1. Ti₂AlN MAX phase, H substitutional on N (H(N)), 1 out of 8: PBEsol N(E) within ~0.4 eV of E_F 0.522 states/eV per atom
2. As1 Co4 Sb3 (space group Pmm2, No. 25), Bi substitutional on Sb (Bi(Sb)) (site 2 of 3), 1 out of 12: PBEsol N(E) within ~0.4 eV of E_F 0.715 states/eV per atom
3. Fe4 Ga4 Hf1 Ir4 Ti2 Zr1 (space group I-42m, No. 121): EV93 N(E) within ~0.4 eV of E_F 0.323 states/eV per atom
4. Ba3 La1 O9 Sn2 (space group P-3m1, No. 164), neutral Ba vacancy (V(Ba)) (site 1 of 2), 30-atom simulation cell: PBEsol N(E) within ~0.4 eV of E_F 0.766 states/eV per atom